{"compound": "rock-salt MnO", "space_group": "Fm-3m", "system": "(100) surface", "method": "r2SCAN+U", "ionization energy [eV]": 4.28}
{"compound": "RhTiMg", "space_group": "P4/nmm, tetragonal", "method": "r²SCAN", "shear modulus μ [GPa]": 68, "Young's modulus of elasticity [GPa]": 167}
{"compound": "monoclinic NbTe2", "space_group": "C2/m", "system": "scheme: MBD-FI, parts: layers", "method": "HSE06 without dispersion (on r2SCAN+D4's structures)", "exfoliation energy per unit area from dispersion-uncorrected HSE06 [meV/Å²]": 6.3}
{"compound": "L12 PtFe3", "space_group": "Pm-3m, cubic", "observed": "saturation moment per atom = 2.24 μB (Cu3Au type, 0 K, ordered state)", "method": "r²SCAN", "magnetic moment per atom [μB/atom]": 2.34}